Crystal & Space group & System & Theory & Remark & Result \\
\hline
AlN (aluminum nitride) & P6$_3$mc & C_N at a perfect a-type screw dislocation in the basal plane, Burgers vector 1/3⟨11-20⟩, line along ⟨11-20⟩, core structure: shuffle set, in the middle of a six-membered ring, one defect per 12.4 Å of line & r²SCAN & not checked against measurements & (+3/+2) transition level above the bulk valence band maximum for the defect at the dislocation core 0.57 eV; (+2/0) transition level above the bulk valence band maximum for the defect at the dislocation core 0.95 eV; (0/-1) transition level above the bulk valence band maximum for the defect at the dislocation core 1.86 eV; charge transition level ε(+1/0) in the bulk, relative to the VBM 0.25 eV; charge transition level ε(0/-1) in the bulk, relative to the VBM 1.21 eV \\
SiC (silicon carbide) & P6$_3$mc & interstitial C at the Si core of the vacancy-type Frank partial dislocation, 4H, 1/4[0001] Burgers vector, ⟨11-20⟩ line, (0001) fault, lowest core configuration found, one defect per 12.3 Å of dislocation line & HSE06 on r2SCAN geometries & not checked against measurements & charge transition level ε(0/-1) in the bulk, relative to the VBM 2.53 eV; charge transition level ε(-1/-2) in the bulk, relative to the VBM 2.74 eV \\
Si (silicon) & Fd$\bar{3}$m & vacancy-type Frank partial with interstitial Zr at its core,, Burgers vector 1/3⟨111⟩, line along ⟨110⟩, fault plane (111), core structure: 5/7 ring, with every atom fourfold, one defect per 15.4 Å of line & r²SCAN & not checked against measurements & charge transition level ε(+1/0) in the bulk, relative to the VBM 0.64 eV; charge transition level ε(0/-1) in the bulk, relative to the VBM 0.70 eV \\
AlSb & F-43m & Cd on Al's site at the Al core of the 30° Shockley partial, Burgers vector 1/6⟨112⟩, line along ⟨110⟩, glide plane (111), core structure: glide set, with its core atoms paired along the line, one defect per 17.5 Å of line & r²SCAN & not checked against measurements; includes the potential of a charged line, which depends on the cell & (+1/-1) transition level above the bulk valence band maximum for the defect at the dislocation core 0.56 eV \\
GaP (gallium(III) phosphide) & F$\bar{4}$3m & sulfur on the phosphorus sublattice at the P-core Lomer dislocation, Burgers vector 1/2⟨110⟩, line along ⟨110⟩, glide plane (001), core structure: 5/7 ring, one defect per 15.4 Å of line & HSE06 on r2SCAN geometries & not checked against measurements; includes the potential of a charged line, which depends on the cell; the crystal between the cell's cores is strongly sheared & (+1/-1) transition level above the bulk valence band maximum for the defect at the dislocation core 1.33 eV \\
GaAs (gallium(III) arsenide) & F$\bar{4}$3m & V_Ga at the As core of the Lomer edge dislocation, Burgers vector 1/2⟨110⟩, line along ⟨110⟩, glide plane (001), core structure: 5/7 ring, one defect per 16.0 Å of line & r²SCAN & not checked against measurements; the crystal between the cell's cores is strongly sheared & charge transition level ε(+1/-1) in the bulk, relative to the VBM 0.19 eV; charge transition level ε(-1/-2) in the bulk, relative to the VBM 0.30 eV; charge transition level ε(-2/-3) in the bulk, relative to the VBM 0.53 eV \\
InP (indium(III) phosphide) & F$\bar{4}$3m & Si_In at the In core of the perfect 60° dislocation, Burgers vector 1/2⟨110⟩, line along ⟨110⟩, glide plane (111), core structure: glide set, with a 5/7 ring and a single period, one defect per 16.7 Å of line & r²SCAN & not checked against measurements; includes the potential of a charged line, which depends on the cell & (+1/-1) transition level above the bulk valence band maximum for the defect at the dislocation core 0.85 eV \\